[DFT-PBE] B2 AlRu, (001) plane strained biaxially by +1.5%: lowest optical phonon at the zone centre (negative if imaginary) = 297.4 cm⁻¹
[DFT-PBEsol] TaLuS2 [P-6m2]: lowest optical phonon at the zone centre (negative if imaginary) = -42.57 cm⁻¹
[DFT-PBE] trigonal CuBSe2 [No. 156]: lowest optical phonon at the zone centre (negative if imaginary) = 64.25 cm⁻¹
[SevenNet-l3i5 (machine-learned potential)] ScGaO3 [C2/m]: lowest optical phonon at the zone centre (negative if imaginary) = -36.10 cm⁻¹